Simulation summary

Within r2SCAN, SnSi5 (P21/m) (+1% biaxial strain in the (001) plane) is found to have a maximum distance from Si to its first-shell neighbors of 2.604 Å and a perpendicular strain ε⊥ along the (001) normal of -0.469 %. C54 titanium disilicide (Fddd) (at 1.5 GPa) was studied in r2SCAN, where its maximum distance from Si to its first-shell neighbors equals 2.782 Å and its volume strain εV equals -0.992 %.